First-principles data

OsSrO$_{3}$ in Pnma was studied in Meep, on r²SCAN, where its contrast of the mask's dense lines equals 99.9 % and its mask's difference in best focus between two pitches equals 15.8 nm.
Within r2SCAN, pyrite-type NiSe2 in Pa-3 is found to have a bulk modulus of 77 GPa.